DFT results

According to DFT (r2SCAN), an extra Ge atom in phosphosilicate glass with one P to eight Si (charge +1, mean over cells' lowest sites) (remark: this method missed its lab check; the glass is a bond-switching model) has a minimum interatomic distance to Ge of 1.95 Å.

According to HSE06 on r²SCAN geometries, a Zn atom (bonded to 4 O; 3.69 Å from the defect) at interstitial H (charge -1; as a hydroxyl; nearest metals Zn at 2.2 Å, Zn at 2.5 Å, Zn at 2.6 Å, In at 2.8 Å and In at 2.9 Å) in amorphous In-Zn oxide (In:Zn = 1:2) (remark: such values missed their lab check; a learned potential made the glass; it may ionize in a larger cell; metals trap two of the electrons, and in HSE06 such forms are almost never as stable as charge +1) has a ⁶⁷Zn NQCC (C_Q) of 19.4 MHz.

At the LAK on r²SCAN geometries level, a Ga atom (bonded to 4 O; 3.61 Å from the defect) at interstitial H (charge +1; as a hydroxyl; nearest metals Ga at 2.3 Å, Zn at 2.6 Å, Zn at 2.6 Å, Ga at 3.0 Å and Zn at 3.3 Å) in amorphous Ga-Zn oxide (Ga:Zn = 2:1) (remark: such values missed their lab check; a learned potential made the glass) shows a ⁷¹Ga quadrupolar coupling constant C_Q of -19.0 MHz.

According to ωB97M-V//ωB97X-D3(BJ), the product complex of the gas-phase protolysis Co(acac)2 + HI → Co(acac)I + Hacac (quartet; Hacac: acetylacetone (enol), acac: acetylacetonate) (remark: not checked against measurements) has an enthalpy relative to the separated reactants at 298 K of -70.1 kJ/mol.

According to DFT (PBEsol), the band of the O-H stretch of hydrogen-bonded OH bonded to Ga and In (the higher in wavenumber of 2 such; one mode per cell) at the reacting site after the step O-H* + MoO2Cl2 → O-MoO2Cl* + HCl on amorphous InGaZnO₄ with a surface OH density of 6.9 nm⁻² (1.2 nm² cell) (remark: such values missed their lab check in r2SCAN+rVV10; one small patch, and a learned potential made the glass; the product may have lower forms) has a harmonic frequency of 3163 1/cm.

At the ωB97X-D3(BJ) level, the insertion channel of the gas-phase SiH₂ + MoBr₄ reaction leading to Mo(SiH₂Br)Br₃ shows a q(Mo) (Hirshfeld, product) of 0.41 e and a q(Si) (Hirshfeld, product) of 0.14 e.

According to ωB97M-V/SMD//B3LYP-D4, the sixth transition state in the aqueous cleavage of the Si-O bond of Si(NH2)2(OH)-OSiH3 (a cluster model of silicon oxynitride) by water (helped by NH3) (3 further explicit waters, etchant at 1 mol/L, associative path; at this point: Si-O breaks) has a WBI(Si–O_leaving) of 0.08, a charge of the central Si in Knizia's intrinsic atomic orbital scheme of 1.83 e and a leaving-oxygen IAO charge of -1.08 e.

According to optB88-vdW//rev-vdW-DF2, H transfer to the surface (SiH₃CH₃* → SiH₂CH₃* + H*) on the Si-terminated (112) slab of tetragonal MoSi₂ with a preadsorbed F layer of 16.9 atoms nm⁻² (1.24 nm² cell) (remark: the same calculation in rev-vdW-DF2 missed its lab check on clean surfaces' barriers; the layer has a lower arrangement that the search missed; the surface itself rearranges; the layer rearranges into a higher form than its reference, and a lower one may exist; may include a further rebuilding of the surface; only an estimate, as no saddle converged) has an E_a,app (from the gas-phase reactant) of 1.07 eV.

According to DFT (r2SCAN), Ta at the W Σ3 (112) symmetric tilt GB with [11̄0] tilt axis (bcc) (one solute atom per 0.74 nm²) (remark: this method missed its lab check) has a solute binding energy at the most stable site relative to a substitutional site in bulk W, negative if bound of 0.02 eV.

According to rev-vdW-DF2, subsurface interstitial N under the Al/Ru-terminated RuAl(110) surface (the most weakly bound atom of an adsorbed layer of 5.3 N atoms/nm² (4 per cell), with the others left on the surface, most stable site 2.15 to 4.3 Å deep) has a lowest of the three vibrational frequencies of N (host atoms fixed) of 470 1/cm, a middle of the three vibrational frequencies of N (host atoms fixed) of 504 1/cm and a highest of the three vibrational frequencies of N (host atoms fixed) of 740 1/cm.

According to RPBE//r²SCAN+rVV10, the reaction Zr(OiPr)3* + F* + iPrOH(g) → Zr(OiPr)4* + HF(g) at the added Zr atom (originally bonded to 6 F) on β-ZrF4(100) with one added ZrF4 unit (1.54 nm² cell) (remark: not checked against measurements; a state may be metastable) has a reaction energy for uptake of the ligand of 0.44 eV.

At the PBEsol on r²SCAN geometries level, interstitial chromium diffusion in titanium boride TiB₂ (space group P6/mmm) (remark: not checked against measurements) shows an E_m in the (001) plane of 0.65 eV and a migration barrier in all three dimensions of 2.33 eV.

At the DFT (PBEsol) level, the band of the scissor of NH2 bonded to Hf and N (mixed with the scissor of NH2 bonded to Hf and Si; one mode per cell) at the reacting site after the step N-HfCl3* + N2H4 → N-HfCl2(NHNH2)* + HCl (earlier: HfCl4 binds at N-H and loses Cl as HCl) on β-Si₃N₄(0001) surface terminated with 6.0 NH₂ and 6.0 NH per nm² (1.5 nm² cell) (remark: not checked against measurements; the product may have lower forms) shows an infrared intensity I_⊥ (per cell, field perpendicular to the surface plane) of 5.4 km/mol.

At the RPBE//rev-vdW-DF2 level, Si₂H₆* → SiH₃SiH₂* + H* on Ru(101̄5) precovered with 8.9 O/nm² (1.35 nm² cell) (remark: the layer rearranges into a higher form than its reference, and a lower one may exist; an adsorbate has partly split; an adsorbed state may be short-lived; the search may have missed a lower arrangement of the layer; the barrier may be too low, as DFT didn't follow the whole path; the top lies below the separated reactants or products) shows a reverse activation barrier from the separately adsorbed products of 0.63 eV.

According to DFT (r2SCAN), an O atom (bonded to 4 Zn; 3.88 Å from the defect) at an O vacancy (charge 0; the missing O was bonded to 1 In and 3 Zn; nearest metals Zn at 1.6 Å, Zn at 2.1 Å, Zn at 2.3 Å, In at 2.6 Å and Zn at 3.3 Å) in amorphous In-Zn oxide (In:Zn = 1:5) (remark: not checked against measurements; a learned potential made the glass; with the core hole its sign may differ) has an initial-state O 1s core-level binding energy shift relative to the O average in the defect-free film of 0.16 eV and an initial-state O 1s core-level binding energy shift relative to the same atom in the defect-free structure of 0.19 eV.

At the hybrid DFT (HSE06) level, interstitial O near the HfO₂/GaN(0001) interface (3.5 Å into the amorphous HfO2 from interface 1, the Ga face, (0001), of GaN against HfO2, bonded to 3 Hf + 1 O at charge 0, bonded to 4 Hf at charge -2) (remark: one site in one model; shallow levels aren't counted; includes a wider rearrangement of the stack) shows a stable defect charge at E_F − E_V = 0, with E_V that of GaN of 0.00 e and a stable charge state for the Fermi level at the GaN conduction band minimum of -2 e.